DFT results

tellurium (space group P3_121), +1% uniaxial strain along [0001], other dimensions held by r2SCAN => calculated VBM–CBM gap 0.5 eV [observed: unstrained Te (P3121): band gap 0.33 eV (298 K)]
PbBi2S4 (space group R-3m), on the lattice of CaBi2S4 by HSE06 => calculated VBM–CBM gap 1.2 eV